Simulation summary

* GaAs, Zn_Ga-Ga_As, charge 0, spin 1/2, about Cs symmetry, nucleus: Ga with 3 Ga at 2.40 to 2.50 Å, part of the defect and with the most spin: HSE (remark: probably depends on the cell's size; the isotropic part lacks core polarization) ⁶⁹Ga principal hyperfine coupling constant (smallest in magnitude) 36.2 MHz, ⁶⁹Ga A-tensor eigenvalue of intermediate magnitude -202 MHz, ⁶⁹Ga principal hyperfine coupling constant (largest in magnitude) -216 MHz